Calculated properties

Interstitial Li in GaAlSb2 (P-4m2) (an ordered alloy, in the growth that favours it most, with chemical potentials relative to the elements of -0.88 eV for Li) was studied in r2SCAN+rVV10 with HSE06 band edges + a hydrogenic model with r2SCAN's band mass (remark: a lower state may be missing; not checked against measurements), where its formation energy with Fermi level at valence band top (charge 0) equals 0.94 eV.

interstitial H near the interface of amorphous Al2O3 on monolayer MoS2 (0.1 Å into the monolayer MoS2 from interface 2, bonded to 1 O at charge +1, bonded to 1 Al at charge -1) was studied in HSE06+D3(BJ) (remark: one site in one model; one charge is only metastable; includes a wider rearrangement of the stack; its depth differs with its charge; this method missed its lab check), where its transition level above valence band of monolayer MoS2 (+1/-1) equals 3.65 eV, its transition level below conduction band of monolayer MoS2 (+1/-1) equals -1.53 eV, its transition level above valence band of amorphous Al2O3 (+1/-1) equals 4.77 eV and its transition level below conduction band of amorphous Al2O3 (+1/-1) equals 0.66 eV.

Within rev-vdW-DF2, the PtSe2 monolayer supported on a polar α-In2Se3-like Al2Se3 monolayer (1×1 on 1×1 cells, the polar layer strained to fit, the polar layer's dipole towards PtSe2, which lies on its fourfold side) (remark: not checked against measurements) is found to have an electrostatic potential step (vacuum above minus below) of 1.571 V.

Within PBE0-D3(BJ)/SMD//B3LYP-D4, the reaction NH2OH + SiH(OH)(GeH3)2 → SiH(OH)(GeH3)(ONH2) + GeH4 in aqueous solution (undissociated molecules at 1 mol/L in pure water, no explicit solvent) (remark: checked against only a few measurements) is found to have a Gibbs energy of reaction at 25 °C of -66.9 kJ/mol.

the second transition state in the aqueous oxidation of the Si-H bond of SiH(NH2)2-H (a cluster model of hydrogen-rich nitride or polysilazane) by H2O2 (3 further explicit waters, etchant at 1 mol/L, multistep oxidation; at this point: 2 H transfers) was studied in B3LYP-D4/C-PCM, where its Si-H distance (bond to the leaving group) equals 1.477 Å and its magnitude of the imaginary frequency equals 298 cm-1.

Ru diffusion by exchange with a vacancy in TiSi (titanium monosilicide) (Pnma, No. 62) (on Ti's site, paired with a vacancy of Ti, axes b < c < a) was studied in optB86b-vdW on r2SCAN geometries (remark: the same calculation in r2SCAN missed its lab check), where its activation energy of diffusion at a fixed vacancy concentration equals 2.73 eV.

Within rev-vdW-DF2, the band of the symmetric C-H stretch of CH3 bonded to N (one mode per cell) at the reacting site after the step SiMe3(NMe2) → SiMe3* + NMe2* on ZrO2(-111) (monoclinic, clean surface) (1.3 nm² cell) (remark: such values missed their lab check in r2SCAN+rVV10; the product may have lower forms) is found to have a harmonic wavenumber of 2864 cm-1.

Within BEEF-vdW on rescaled rev-vdW-DF2 geometries, Mg in place of one Co atom in the top plane of the Co/Si-terminated CoSi2(110) surface (Mg relaxes off the site) (remark: the same calculation in rev-vdW-DF2 missed its lab check on pure metals) is found to have a substitution energy (Mg taken from solid Mg, Co returned to ferromagnetic solid Co) of 0.64 eV and a segregation energy (from the like site 3.8 Å deep, negative if this site is favored) of -2.48 eV.

An O vacancy with 2 N in place of 2 O beside it (charge +6; 0.5 Å into the amorphous InGa3Zn2O8 from the interface; nearest its centre are N at 0.6 Å, N at 0.8 Å and O at 1.6 Å) in a stack of amorphous HfO2 on amorphous InGa3Zn2O8 was studied in PBEsol on HSE06 geometries (remark: atoms' shifts narrowly missed their lab check; one small model of the interface; includes a wider rearrangement of the stack; an unsure alignment; atoms move off their sites; the defect has rebonded away from its first site), where its initial-state O 1s binding-energy shift caused by the defect (one atom 3.6 Å from the defect's centre, the higher in value of 2 sorts there) equals 1.80 eV, its initial-state In 3d binding-energy shift caused by the defect (one atom 3.7 Å from the defect's centre) equals 0.78 eV, its initial-state O 1s binding-energy shift caused by the defect (one atom 3.9 Å from the defect's centre) equals 1.08 eV, its initial-state Hf 4f binding-energy shift caused by the defect (one atom 3.9 Å from the defect's centre) equals -0.10 eV, its initial-state O 1s binding-energy shift caused by the defect (one atom 4.2 Å from the defect's centre) equals 0.30 eV and its initial-state Zn 2p binding-energy shift caused by the defect (one atom 4.5 Å from the defect's centre) equals 0.90 eV.

Within HSE06 hybrid DFT, Ag on Nb's site in ferroelectric LiNbO3 (R3c) (with the pure elements as reservoirs) (remark: a hybrid suits this metal reservoir poorly; not checked against measurements) is found to have a formation energy with Fermi level at valence band top (charge -1) of 15.52 eV, a formation energy with Fermi level at valence band top (charge -2) of 17.28 eV, a formation energy with Fermi level at valence band top (charge -3) of 19.55 eV and a formation energy with Fermi level at valence band top (charge -4) of 22.45 eV.

A C–Na defect pair (C_O–Na_i) in alpha-quartz silicon dioxide (charge 0, spin 1/2, about C1 symmetry, nucleus: O with 2 Si at 1.61 to 1.62 Å, 2.8 Å from the atom with the most spin) was studied in HSE06 hybrid DFT, where its net p spin on the atom (in its PAW sphere) equals 0.017 electrons.

Within r2SCAN meta-GGA, an unsupported 1.12-nm-thick nanosheet with (101) faces, made of CuAl2 (copper dialuminide) (I4/mcm, No. 140) (18 atomic layers, both faces Al-terminated and cut 0.34 Å above the next Cu layer, with 4.3 H atoms/nm² adsorbed in an ordered layer on the top face, 300 K, current along [1-1-1], by projection on atomic spheres) is found to have a share of the ballistic conductance (on the adsorbed H) of 0.5 %, a share of the ballistic conductance (layer 1 from the top, Al) of 2.4 %, a share of the ballistic conductance (layer 2 from the top, Cu) of 7.3 %, a share of the ballistic conductance (layer 3 from the top, Al) of 4.0 %, a share of the ballistic conductance (layer 4 from the top, Al) of 3.5 % and a share of the ballistic conductance (layer 5 from the top, Cu) of 8.7 %.

Within LAK on r2SCAN geometries, the F-43m AlAs host with oxygen incorporated at 3.12% of the arsenic lattice positions (6.8×10²⁰ cm⁻³) (periodic array of neutral dopants, at the undoped r2SCAN lattice, site symmetry 3m, no spin-orbit coupling) (remark: not checked against measurements) is found to have a computed mean energy of the minority-spin impurity band in the gap (above the valence band edge) of 2.12 eV, a computed bottom of the minority-spin impurity band in the gap (above the valence band edge) of 1.71 eV, a computed top of the minority-spin impurity band in the gap (above the valence band edge) of 2.24 eV, a filling of the minority-spin impurity band in the gap of 0.0 %, a share on O of the minority-spin impurity band in the gap of 11 % and a share on O's neighbors of the minority-spin impurity band in the gap of 32 %.

A Ca–Ga defect pair (Ca_Ga–Ga_i) in monoclinic gallia (charge 0, on the Ga site with 6 O at 1.94 to 2.07 Å) was studied in r2SCAN meta-GGA (remark: such values missed their lab check, which had only other elements), where its initial-state Ga 2p binding-energy shift from the perfect crystal (one atom 1.8 Å from the defect's centre) equals -0.03 eV, its initial-state Ga 2p binding-energy shift from the perfect crystal (one atom 2.5 Å from the defect's centre) equals 0.37 eV, its initial-state Ga 2p binding-energy shift from the perfect crystal (one atom 2.6 Å from the defect's centre) equals -0.06 eV, its initial-state Ga 2p binding-energy shift from the perfect crystal (one atom 3.4 Å from the defect's centre) equals 0.03 eV, its initial-state Ga 2p binding-energy shift from the perfect crystal (one atom 3.9 Å from the defect's centre) equals 0.11 eV and its initial-state Ga 2p binding-energy shift from the perfect crystal (one atom 4.3 Å from the defect's centre) equals -0.38 eV.

Within PBE0-D3(BJ)//ωB97X-D3(BJ), the gas-phase dissociative ionization Co(CO)(NO)(py) + e⁻ → Co(CO)(NO)⁺ + C5H5N + 2 e⁻ (py: pyridine) (remark: not checked against measurements) is found to have a thermochemical threshold energy at 0 K of 8.74 eV.

Within binary-encounter-Bethe (BEB) theory on G0W0 levels//ωB97X-D3(BJ), gaseous MgI(OH) (name: hydroxoiodomagnesium) (remark: not checked against measurements) is found to have an electron energy at the peak of the ionization cross section of 58 eV.

Within r2SCAN meta-GGA, an O atom (bonded to 3 In and 1 Zn; 2.78 Å from the defect) at an O vacancy holding one H (charge +1; as H on metal; the missing O was bonded to 3 In; nearest metals In at 2.0 Å, In at 2.3 Å, In at 2.3 Å, Zn at 3.0 Å and In at 3.4 Å) in amorphous In-Zn oxide (In:Zn = 5:1) (remark: not checked against measurements; a learned potential made the glass; without the cell's charged background, about 0.2 eV higher per unit of positive charge; with the core hole its sign may differ) is found to have an initial-state O 1s binding-energy shift (relative to its element's mean in the defect-free film) of 0.02 eV and an initial-state O 1s binding-energy shift (relative to the same atom without the defect) of 0.23 eV.

Within HSE06 on r2SCAN geometries, a Ga atom (bonded to 4 O and 1 H; to 5 O without the defect; 1.92 Å from the defect) at an O vacancy holding two H (charge 0; as two H on metals; the missing O was bonded to 2 In and 2 Ga; nearest metals Ga at 2.2 Å, Ga at 2.2 Å, In at 2.3 Å, In at 2.8 Å and In at 3.4 Å) in non-crystalline In-Ga oxide of metal composition In:Ga = 1:1 (remark: such values missed their lab check; a learned potential made the glass) is found to have a quadrupole coupling C_Q of ⁷¹Ga of 17.8 MHz.

Within ωB97M-V/SMD//B3LYP-D4, the aqueous cleavage of the Sn-O bond of Sn(OH)2F-OSn(OH)3 (a cluster model of SnO2) by HF with H3O⁺ (3 further explicit waters, etchant at 1 mol/L, its parts already together, a path on which the metal first binds the new group) (remark: this method missed its lab check; includes the metal's uptake of water; the metal may hold too few waters; forms with a further bridge, which can be much lower, were left out) is found to have an electronic energy of the reactant complex relative to the separated reactants of -222.4 kJ/mol.

Within RPBE on PBEsol geometries, bismuth replacing niobium at the pure edge (1/2)⟨111⟩ dislocation in Nb (niobium metal) (Im-3m, No. 229) (Burgers vector 1/2⟨111⟩, line along ⟨112⟩, glide plane (110), one defect per 8.0 Å of line) (remark: the same calculation in r2SCAN missed its lab check in other metals) is found to have a binding energy to the dislocation (positive if they attract) of 0.34 eV.

Within r2SCAN meta-GGA, a Ti dopant on a Nb site in NbN (niobium mononitride) (P-6m2, No. 187) (rich limits set by the pure elements or spontaneous vacancies, ignoring other compounds) (remark: not checked against measurements) is found to have a solution energy (Nb-rich, Ti from bulk Ti) of -0.55 eV and a solution energy (N-rich, Ti from bulk Ti) of -3.21 eV.

Within r2SCAN+rVV10//rev-vdW-DF2, dissociation of adsorbed H2 into 2 adsorbed H atoms on Mo(321) at an I precoverage of 6.3 nm⁻² (1.11 nm² cell) (remark: the same calculation in rev-vdW-DF2 missed its lab check on clean surfaces' barriers; an adsorbed state may be short-lived; getting through the layer probably has a higher barrier; the saddle is mainly another motion than the bond's breaking; the top lies below the separated reactants or products) is found to have an activation barrier from the adsorbed reactant of -0.08 eV.

a perovskite BaTiO3 supercell of 8 formula units with 1 Ti replaced by Mg and another 1 by W (lowest arrangement found, stress-free, space group Cm, pseudocubic axes a ≤ b ≤ c) was studied in r2SCAN+rVV10 (remark: not checked against measurements; includes local shifts around the defects), where its mean polar displacement of Ti along a equals 0.073 Å, its mean polar displacement of Ti along b equals 0.073 Å and its mean polar displacement of Ti along c equals 0.121 Å.

a Ge dangling bond (backed by two Si and one Ge) near the interface of SiO2 on relaxed Si0.5Ge0.5(001) (0.5 Å into the Si0.5Ge0.5 from interface 2, total charge 0, reaction: Ge• + H2O → Ge-OH + H) was studied in LC-ωPBE (remark: one path at one site in one model; the released atom ends up bonded, not free; not checked against measurements), where its forward barrier equals 1.32 eV, its reverse barrier equals 1.16 eV and its reaction energy (final less initial state) equals 0.16 eV.